Q: What does PBEsol give for ZnFeLa2O6 (R-3, rhombohedral) (external pressure of 10 GPa)?
A: The net magnetic moment is 0.20 μB per atom.

Task: estimate the rVV10 result for Au2N2C2SO (Pm, monoclinic) (biaxial ε∥ = +3%, (001) plane).
Answer: lowest optical phonon at the zone centre (negative if imaginary) 48.32 cm⁻¹

Task: estimate the HISS result for L12 zirconium trialuminide (external pressure of 12 GPa).
Answer: lowest optical phonon at the zone centre (negative if imaginary) 259.9 cm⁻¹

Task: estimate the HSE06 result for In4AlPAs4 (Imm2) (+3% uniaxial strain along [100]).
Answer: lowest optical phonon at the zone centre (negative if imaginary) 49.01 cm⁻¹

Q: What does HSE06 give for CsZnTlH4 (I4mm)?
A: The calculated smallest direct gap is 3.143 eV.

Task: estimate the r²SCAN+SOC result for Al3CuRu2 (Cmmm, orthorhombic) (external pressure of 5 GPa).
Answer: volume 12.8 Å³ per atom

Q: What does r²SCAN+D3(BJ)-ATM give for BZO (BaZrO3) (I4/mcm, tetragonal) (applied [110]–[001] shear of +4.5%)?
A: The lowest optical phonon at the zone centre (negative if imaginary) is 34.54 cm⁻¹, the mean electronic relative permittivity is 4.497 and the long-wavelength refractive index (mean over directions) is 2.121.
As measured, unstrained BaZrO3 (Pm-3m) has an electronic permittivity of 4.

Q: What does HSE06 give for Nb4Ta3 (I4/mmm, tetragonal)?
A: The calculated band gap is 0.00 eV.

Q: What does evGW0@r²SCAN give for CuKF2 (R-3m, rhombohedral)?
A: The calculated band gap is 5.45 eV.

Q: What does PBEsol give for GaZnTiZr (I-4m2, tetragonal) (remark: without LO-TO splitting)?
A: The highest zone-center phonon frequency is 255 cm⁻¹.

Task: estimate the HSE06 result for GaScCO (R-3m, rhombohedral).
Answer: lattice constant a 3.286 Å, lattice constant c 30.59 Å, density 4.972 g/cm³ and mean distance to the nearest neighbour 2.048 Å

Task: estimate the SevenNet-0 (machine-learned potential) result for SnInAgO4 (I-4, tetragonal) (remark: without LO-TO splitting).
Answer: highest zone-center phonon frequency 658 cm⁻¹

Task: estimate the rVV10 result for Hf3Se4Te2 (C2/m, monoclinic) (remark: without LO-TO splitting).
Answer: highest zone-center phonon frequency 197 cm⁻¹

Task: estimate the HISS result for Al3Ga4N7 (R3m, rhombohedral).
Answer: volume 10.8 Å³ per atom

Q: What does r²SCAN-L give for AlPd2Mg (Fm-3m, cubic)?
A: The volume is 14.9 Å³ per atom.

Task: estimate the r²SCAN result for AuV (Pmma, orthorhombic) (lattice fixed to that of VPt).
Answer: density of states within about 0.2 eV of the Fermi level 0.907 states/eV per atom and mean Fermi velocity 2.985 10⁵ m/s